{"compound": "Si(100)-(2×1):F with one F on each dimer atom", "system": "etch step (*Si)2SiF2 → the surface without it + SiF2(g) (SiF2 leaving; once the site has reacted with 1 F2), 1.18 nm² surface cell", "method": "rev-vdW-DF2//r2SCAN+rVV10", "remark": "r2SCAN+rVV10 missed its lab check on barriers; the saddle may be that of another motion", "activation energy [eV]": 2.37, "backward barrier from the adsorbed product state [eV]": 0.14, "Ea,overall (largest rise from any state to a later one, incl. desorption) [eV]": 2.65}
{"compound": "methylated amorphous SiO2 (a model of SiOCH), with 2.8 Si-CH3 and 1.4 OH per nm², carrying the product of O-H* + RuCp2 → O-Ru(C5H5)* + CpH", "system": "reaction Ru(C5H5)* + H2 → RuH* + CpH, 1.45 nm² cell", "method": "ωB97M-V//r2SCAN+rVV10", "remark": "not checked against measurements; a lower path may exist; a spin crossing wasn't calculated; its electronic state is in doubt; one patch of a glass that a learned potential made; the slab may have a lower form", "activation barrier from the adsorbed state [eV]": 1.69, "energy of the transition state with respect to the separated reactants [eV]": 1.24}